DFT results

- the gas-phase protolysis Zn(CH3)2 + HCOOH → Zn(HCOO)(CH3) + CH4: ωB97X-D3(BJ) first reactant's reacting Zn–C bond length 1.94 angstrom, Mayer bond order in reactant 1 of the Zn–C bond involved in the reaction 1.01, Hirshfeld partial charge on the Zn atom of the first reactant 0.48 e, r(H-O) for the reacting bond of reactant 2 0.97 angstrom, MBO of the reacting H–O bond in reactant 2 0.95
- gaseous ZnEt(NiPr2)⁺, doublet, cation of: (diisopropylamido)(ethyl)zinc: ωB97X-D3(BJ) Zn–C distance (center to ligand) 1.927 angstrom, R_Zn–N 1.944 angstrom, C–Zn–N angle 178 deg
- gaseous ZnMe(OtBu): PBE0-D3(BJ) r(Zn-C) between the central atom and the ligand 1.905 angstrom, r(Zn-O) between the central atom and the ligand 1.769 angstrom, q_IAO of the central Zn 1.27 e, Bader partial charge on the Zn centre 0.99 e
- gaseous Zn(nBu)⁻, singlet, anion of: butylzinc: ωB97X-D3(BJ) Zn–C distance (center to ligand) 2.178 angstrom
- gaseous ZnEtBr, name: bromo(ethyl)zinc: ωB97X-D3(BJ) Zn–C distance (center to ligand) 1.940 angstrom, R_Zn–Br 2.244 angstrom, Br–Zn–C angle 180 deg
- gaseous Zn(CH2SiMe3)Cl, name: chloro(trimethylsilylmethyl)zinc: ωB97X-D3(BJ) Zn–C distance (center to ligand) 1.922 angstrom, R_Zn–Cl 2.107 angstrom, C–Zn–Cl angle 178 deg
- gaseous ZnEt2(thf), name: diethyl(tetrahydrofuran)zinc: ωB97X-D3(BJ) Zn–C distance (center to ligand) 1.972 angstrom, R_Zn–O 2.338 angstrom, C–Zn–C angle 164 deg, C-Zn-O bond angle (min.) 97 deg, widest angle at zinc between Zn–C and Zn–O bonds 99 deg
- product adduct in the gas-phase ligand-exchange reaction of In(CH3)3 with Zn(C2H5)2 to give In(C2H5)(CH3)2 and Zn(C2H5)(CH3), singlet: ωB97X-D3(BJ) separation of the zinc and carbon atoms between which the reaction forms a bond 1.98 angstrom, MBO of the Zn–C bond that forms in the reaction 0.99
- gaseous [ZnMe(OEt)]2: PBE0-D3(BJ) r(Zn-C) between the central atom and the ligand 1.931 angstrom, r(Zn-O) between the central atom and the ligand 1.944 angstrom, q_IAO of the central Zn 1.33 e, Bader partial charge on the Zn centre 1.06 e, central atom–central atom distance 2.967 angstrom
- gaseous ZnMe2(OMe2): PBE0-D3(BJ) r(Zn-C) between the central atom and the ligand 1.941 angstrom, r(Zn-O) between the central atom and the ligand 2.436 angstrom, q_IAO of the central Zn 1.21 e, Bader partial charge on the Zn centre 0.88 e
- gaseous ZnEtCl⁻, doublet, anion of: chloro(ethyl)zinc: ωB97X-D3(BJ) Zn–C distance (center to ligand) 2.045 angstrom, R_Zn–Cl 2.320 angstrom, C–Zn–Cl angle 115 deg
- gaseous ZnEt(NEt2)⁻, doublet, anion of: (diethylamido)(ethyl)zinc: ωB97X-D3(BJ) (remark: the ion is at best metastable) Zn–C distance (center to ligand) 2.044 angstrom, R_Zn–N 1.950 angstrom, C–Zn–N angle 118 deg
- gaseous ZnMe(NHiPr): PBE0-D3(BJ) r(Zn-C) between the central atom and the ligand 1.911 angstrom, r(Zn-N) between the central atom and the ligand 1.806 angstrom, q_IAO of the central Zn 1.25 e, Bader partial charge on the Zn centre 0.93 e
- gaseous ZnMeBr⁻, doublet, anion of: bromo(methyl)zinc: ωB97X-D3(BJ) R_Zn–C 2.035 angstrom, R_Zn–Br 2.476 angstrom, Br–Zn–C angle 116 deg
- gaseous Zn(N(CH3)2)(C2H5): PBE0-D3(BJ) d(Zn-C), central atom to ligand 1.923 angstrom, d(Zn-N), central atom to ligand 1.807 angstrom, q_IAO(Zn) of the central atom 1.23 e, q(Zn) from Bader analysis, central atom 0.91 e
- gaseous ZnMe(OtBu)⁻, doublet, anion of: (tert-butoxo)(methyl)zinc: ωB97X-D3(BJ) (remark: the ion is at best metastable) Zn–C distance (center to ligand) 2.040 angstrom, R_Zn–O 1.916 angstrom, C–Zn–O angle 127 deg
- gaseous ZnMe(OAc)⁻, doublet, anion of: (acetato)(methyl)zinc: ωB97X-D3(BJ) (remark: the ion is at best metastable) Zn–C distance (center to ligand) 2.034 angstrom, shortest distance from the central zinc atom to a ligand oxygen atom 2.249 angstrom, maximum Zn–O distance (central atom to ligand) 2.256 angstrom, C–Zn–O angle 111 deg, O–Zn–O angle 59 deg
- gaseous Zn(iPr)2⁺, doublet, cation of: diisopropylzinc: ωB97X-D3(BJ) Zn–C distance (center to ligand) 2.079 angstrom, C–Zn–C angle 179 deg
- gaseous ZnMe(NiPr2)⁻, doublet, anion of: (diisopropylamido)(methyl)zinc: ωB97X-D3(BJ) (remark: the ion is at best metastable) Zn–C distance (center to ligand) 2.027 angstrom, R_Zn–N 1.925 angstrom, C–Zn–N angle 130 deg
- gaseous ZnMe(NC4H8)⁻, doublet, anion of: methyl(pyrrolidino)zinc: ωB97X-D3(BJ) (remark: the ion is at best metastable) Zn–C distance (center to ligand) 2.031 angstrom, R_Zn–N 1.926 angstrom, C–Zn–N angle 123 deg
- gaseous ZnMe, name: methylzinc: ωB97X-D3(BJ) R_Zn–C 2.018 angstrom
- gaseous ZnMe(NEtMe)⁻, doublet, anion of: (ethylmethylamido)(methyl)zinc: ωB97X-D3(BJ) (remark: the ion is at best metastable) Zn–C distance (center to ligand) 2.032 angstrom, R_Zn–N 1.927 angstrom, C–Zn–N angle 122 deg
- gaseous ZnMe(OSiH3)⁺, doublet, cation of: methyl(siloxo)zinc: ωB97X-D3(BJ) R_Zn–C 1.911 angstrom, R_Zn–O 1.898 angstrom, C–Zn–O angle 180 deg
- gaseous Zn(CF3)⁻, singlet, anion of: (trifluoromethyl)zinc: ωB97X-D3(BJ) R_Zn–C 2.302 angstrom
- gaseous ZnCp, name: (cyclopentadienyl)zinc: ωB97X-D3(BJ) Zn–C distance (center to ligand) 2.302 angstrom
- gas-phase TS for protolytic formation of Zn(CH3O)(CH3) from Zn(CH3)2 and CH3OH with release of CH4, singlet path: ωB97X-D3(BJ) distance between the Zn and C atoms of the bond being broken 2.20 angstrom, MBO of the breaking Zn–C bond 0.54, distance between the H and O atoms of the bond being broken 1.23 angstrom, MBO of the breaking H–O bond 0.39, forming Zn–O bond length 2.00 angstrom, Mayer bond index for the forming Zn-O bond 0.42
- gaseous ZnEt, name: ethylzinc: ωB97X-D3(BJ) Zn–C distance (center to ligand) 2.048 angstrom
- gaseous ZnMe2(py), py: pyridine: PBE0-D3(BJ) r(Zn-C) between the central atom and the ligand 1.955 angstrom, r(Zn-N) between the central atom and the ligand 2.312 angstrom, q_IAO of the central Zn 1.24 e, Bader partial charge on the Zn centre 0.88 e
- gaseous ZnMe(SiCl3)⁻, doublet, anion of: methyl(trichlorosilyl)zinc: ωB97X-D3(BJ) R_Zn–C 2.021 angstrom, R_Zn–Si 2.467 angstrom, C–Zn–Si angle 125 deg
- gaseous ZnMe(OEt)⁺, doublet, cation of: ethoxo(methyl)zinc: ωB97X-D3(BJ) Zn–C distance (center to ligand) 1.914 angstrom, R_Zn–O 1.945 angstrom, C–Zn–O angle 179 deg
- gaseous ZnCpCl, name: chloro(cyclopentadienyl)zinc: ωB97X-D3(BJ) Zn–C distance (center to ligand) 2.230 angstrom, R_Zn–Cl 2.117 angstrom, ∠(Cl–Zn–Cp_cent) 180 deg
- gaseous ZnMeBr: PBE0-D3(BJ) r(Zn-C) between the central atom and the ligand 1.914 angstrom, r(Zn-Br) between the central atom and the ligand 2.225 angstrom, q_IAO of the central Zn 1.20 e, Bader partial charge on the Zn centre 0.87 e